First-principles data

InGaSn5 (P4/mmm) / r2SCAN / density of states at the Fermi level with spin-orbit coupling: 0.49 per eV per atom
Fe6NiPt12 (R-3) / r2SCAN / density of states at the Fermi level with spin-orbit coupling: 0.74 per eV per atom / spin-orbit-corrected cohesive energy E_coh: 5.18 eV per atom
Ca2Au3In4Ge2 (Cmmm) / r2SCAN / density of states at the Fermi level with spin-orbit coupling: 0.37 per eV per atom
Sr6Ag5Au (Cmmm) / r2SCAN / density of states at the Fermi level with spin-orbit coupling: 0.79 per eV per atom
Ca4Pd3Au (Pmm2) / r2SCAN / density of states at the Fermi level with spin-orbit coupling: 0.36 per eV per atom
AgAu4Sb (Cmmm) / r2SCAN / density of states at the Fermi level with spin-orbit coupling: 0.33 per eV per atom
PdBiSb (Pmn21) / r2SCAN+rVV10 / density of states at the Fermi level with spin-orbit coupling: 0.45 per eV per atom
BaCa2YAu4 (R-3m) / r2SCAN / density of states at the Fermi level with spin-orbit coupling: 0.64 per eV per atom
CuAu2Zn (P4/mmm) / r2SCAN / density of states at the Fermi level with spin-orbit coupling: 0.29 per eV per atom
BaZnInBi2 (C2/m) / r2SCAN+rVV10 / density of states at the Fermi level with spin-orbit coupling: 0.28 per eV per atom
Li3ErSb2 (P-3m1) / r2SCAN / density of states at the Fermi level with spin-orbit coupling: 0.019 per eV per atom
Sc2Ni2Sn (Cmmm) / r2SCAN / density of states at the Fermi level with spin-orbit coupling: 0.60 per eV per atom
HfTi2Bi (P4/mmm) / r2SCAN / density of states at the Fermi level with spin-orbit coupling: 0.97 per eV per atom
Pt2BiTe (P-3m1) / r2SCAN+rVV10 / density of states at the Fermi level with spin-orbit coupling: 0.51 per eV per atom
PtAu8Zn2 (C2/m) / r2SCAN / density of states at the Fermi level with spin-orbit coupling: 0.32 per eV per atom
Nb2IrZn (Pmmm) / r2SCAN / density of states at the Fermi level with spin-orbit coupling: 0.56 per eV per atom / spin-orbit-corrected cohesive energy E_coh: 5.51 eV per atom